Crystal	System	Functional	Remark	¹⁷O quadrupole coupling constant (C_Q) [MHz]
a-InGaZnO4 obtained at a quenching rate of 270 K ps⁻¹	O atom (bonded to 3 In and 1 Zn; 3.53 Å from the defect) at interstitial H (charge +1; as a hydroxyl; nearest metals In at 2.5 Å, Zn at 2.5 Å, Zn at 2.7 Å, Zn at 2.7 Å and In at 2.7 Å)	LAK on r2SCAN geometries	such values missed their lab check; a learned potential made the glass	1.69